Simulation summary

Within r2SCAN+rVV10, wurtzite AlN with Hf replacing Al at the 180° domain wall on (10-10) (the zigzag inversion boundary IDB*, charge +1, one defect per 185 Å² of wall) (remark: not checked against measurements; uncorrected for its images' field, which can attract the wall) is found to have a binding energy of the defect to the domain wall, positive for attraction of 0.018 eV and an unsigned energy difference of the defect between the two domains of 0.000 eV.

Hf-site Al at the (011) head-to-tail 90° domain boundary in ferroelectric Pca21 HfO2 (a twin that exchanges b and c, by the operation (a,c,b), charge -1, defect at (0.5, 0.5, 0) of the non-polar parent's cell, one defect per 74 Å² of wall) was studied in r2SCAN on r2SCAN+rVV10 geometries (remark: not checked against measurements; the two domains differ here, though by symmetry they shouldn't; the periodic cell distorts the wall's potential step; the wall slides freely from some places; the wall is held partway through a step, so it depends on the defects' spacing; uncorrected for its images' field, which can attract the wall), where its binding energy of the defect to the domain wall, positive for attraction equals 0.235 eV.